- monoclinic Cu₂ZnSiSSe₃ (No. 8), (010) surface plane, film thickness 11.5 Å: LDA ionisation energy 5.4 eV
- tetragonal silver tetraiodomercurate(II) (No. 121), (101) surface plane, film thickness 17.0 Å: LDA ionisation energy 6.0 eV
- orthorhombic BaCu₂P₄ (No. 70), (010) surface plane, film thickness 5.0 Å: r2SCAN+SOC ionisation energy 3.7 eV
- trigonal SrSiV₂O₈ (No. 147), (10-10) surface plane, film thickness 4.6 Å: HISS ionisation energy 9.0 eV
- orthorhombic Li₅NBr₂ (No. 71), (010) surface plane, film thickness 12.0 Å: PBEsol ionisation energy 3.2 eV
- orthorhombic strontium tellurate (No. 60), (001) surface plane, film thickness 7.6 Å: r2SCAN ionisation energy 6.8 eV
- monoclinic MgZn₅O₆ (No. 12), (100) surface plane, film thickness 6.4 Å: r2SCAN ionisation energy 5.2 eV
- Hf2Sn3S9Se (Cm), sheet, 1 layer: LDA ionisation energy 6.4 eV
- tetragonal Cs₂NiCl₅ (No. 107), (100) surface plane, film thickness 10.8 Å: HSE06 ionisation energy 7.4 eV
- tetragonal Cs₄RuO₄ (No. 87), (001) surface plane, film thickness 8.8 Å: PBEsol (remark: not the ground state) ionisation energy 2.1 eV
- RbLi2InCl6 (R-3), (11-20) surface, 12.7 Å film: PBEsol ionisation energy 7.3 eV
- SrPbSe2 (R-3m), (11-20) surface, 8.7 Å film: MS0 ionisation energy 4.4 eV
- tetragonal CaCu₂GeSe₄ (No. 121), (100) surface plane, film thickness 6.1 Å: HSE06 ionisation energy 5.5 eV
- InGa3Se4 (Cm), sheet, 2 layers: HISS (remark: doubtful) ionisation energy 6.5 eV
- tetragonal KNa₂VO₄ (No. 121), (100) surface plane, film thickness 11.5 Å: HSE03 ionisation energy 6.9 eV
- monoclinic Hf₃ZrSe₆Te₂ (No. 8), sheet, 1L: HISS+SOC ionisation energy 5.5 eV
- orthorhombic SrSbO₂Cl (No. 63), (100) surface plane, film thickness 5.6 Å: vdW-DF2 ionisation energy 6.6 eV
- cubic NaBa₂RuO₆ (No. 225), (110) surface plane, film thickness 5.8 Å: r2SCAN+rVV10 ionisation energy 4.6 eV
- Sb₂STe₂, neutral sulfur vacancy defect (6-fold site) in a sheet, 40-atom supercell: r2SCAN (remark: doubtful: the cells may differ in a second way, such as a distortion that only some of them made, so their differences needn't come from the stated change) ionisation energy 5.4 eV
- monoclinic Ba₄SbI₅ (No. 12), (100) surface plane, film thickness 10.1 Å: r2SCAN+rVV10 ionisation energy 4.3 eV
- YS2 (C2/m), (010) surface, 8.5 Å film: r2SCAN ionisation energy 5.2 eV
- avogadrite (potassium fluoborate) (No. 62), (100) surface plane, film thickness 13.0 Å: r2SCAN ionisation energy 8.4 eV
- tetragonal BaFe₂Se₄ (No. 87), (101) surface plane, film thickness 8.6 Å: TASK (remark: not the ground state; doubtful) ionisation energy 4.8 eV
- tetragonal Rh₂WO₆ (No. 136), (001) surface plane, film thickness 18.0 Å: r2SCAN ionisation energy 4.3 eV